Simulation summary

* Mn₂Ni₄Au₂N [No. 139]: DFT-PBEsol (remark: not the ground state) lattice constant a 5.378 Å, lattice constant c 7.344 Å, density 11.77 g/cm³, mean distance to the nearest neighbour 2.090 Å, mean distance from Ni to its nearest neighbour 1.935 Å